[r²SCAN+rVV10] Al(iPr)3 adsorbed on α-cristobalite SiO2(101) with 4.9 single silanols per nm², coverage 0.61 per nm², intact: shortest Al_ads–O_surf bond distance = 2.00 Å, largest Al-C bond length change upon adsorption = 0.031 Å
[vdW-DF2] AlMeCl2 adsorbed on Ir(111), with a quarter layer of O in fcc hollows (2×2), coverage 0.98 per nm², intact (remark: at best metastable, as a reacted form is lower in r2SCAN+rVV10): shortest Al_ads–O_surf bond distance = 1.85 Å
[r²SCAN+rVV10] Al2Me6 adsorbed on hydroxylated α-Al2O3(0001), with 15.3 bridging OH per nm², coverage 0.73 per nm², intact (remark: partly dissociated, with a bond stretched by over 18%): shortest Al_ads–O_surf bond distance = 1.90 Å, largest Al-C bond length change upon adsorption = 2.950 Å